DFT results

At the PBEsol level, AlGa$_{3}$Sb$_{4}$ (P-4m2) shows a polycrystalline shear modulus in the Voigt-Reuss-Hill approximation of 30.66 GPa, a Young's modulus (Voigt–Reuss–Hill average) of 77.03 GPa, an elastic stiffness coefficient c$_{11}$ of 99.09 GPa, an elastic stiffness coefficient c$_{12}$ of 21.07 GPa and an elastic stiffness coefficient c$_{13}$ of 38.31 GPa.
At the PET-OMAD-S (machine-learned potential) level, InGa2P3 (I-4m2) shows a polycrystalline shear modulus in the Voigt-Reuss-Hill approximation of 36.56 GPa, a Young's modulus (Voigt–Reuss–Hill average) of 93.87 GPa, an elastic stiffness coefficient c$_{11}$ of 129.3 GPa, an elastic stiffness coefficient c$_{12}$ of 31.24 GPa, an elastic stiffness coefficient c$_{13}$ of 56.18 GPa and an elastic stiffness coefficient c$_{33}$ of 105.9 GPa.